Crystal & Symmetry & Method & Shear modulus [GPa] & Young's modulus [GPa] \\
\hline
orthorhombic ZnAlON & Pca21 & r2SCAN+rVV10 & 81 & 211 \\
orthorhombic antimony trisulfide & - & r2SCAN+rVV10 & 17 & 42 \\
monoclinic Zn3Al4Cr2O12 & C2/m & r2SCAN+U & 101 & 261 \\
monoclinic SiSb & C2/m & r2SCAN+D4 & 19 & 46 \\
monoclinic AsSe2 & C2 & r2SCAN+D4 & 9 & 22 \\
monoclinic Pr2MgFeO6 & C2/m & DFT-r2SCAN & 70 & 182 \\
K2TiSi3O9 & R3 & r2SCAN+rVV10 & 43 & 101 \\
orthorhombic MgPt3O6 & Cmmm & DFT-r2SCAN & 78 & 209 \\